[r²SCAN] Ge3PdPt7Si5 (Pm): cell parameter a = 8.297 Å, b lattice parameter = 3.616 Å, unit-cell parameter c = 8.312 Å
[HSE] cadmium telluride (CdTe) (P4_2/mnm), (101)-oriented surface, 11.9 Å thin film: calculated VBM–CBM gap = 2.23 eV; vs measured: bulk CdTe (phase not stated): band gap = 1.5 eV (rounded value)
[HSE] MgCN2 (R-3m), Se substituting for Mg, 12.5% Se: unit-cell parameter c = 14.14 Å, average distance from the impurity site to the 6 nearest atoms = 2.413 Å, change in average atomic volume = 3.975 %
[HSEsol] CaZnSn (Pnma), (001) surface, 15.9 Å film: calculated VBM–CBM gap = 0.00 eV
[r²SCAN] rocksalt tantalum carbide (Fm-3m): density of states N(E) averaged over approximately E_F ± 0.4 eV = 0.296 states/eV per atom
[LDA (VWN)] GeTi3O8 (P2/m): calculated widest band gap in the vicinity of the Fermi level = 1.502 eV, calculated E_gap (HOMO-LUMO) = 1.502 eV
[optB88-vdW] La2PPd6(0001) surface (R-3m), 5.7 Å thin film (remark: doubtful: it includes the strain energy of another functional's geometry): specific surface energy = 1.22 J/m^2
[HISS] CuRh5 (C2/m): calculated VBM–CBM gap = 0.00 eV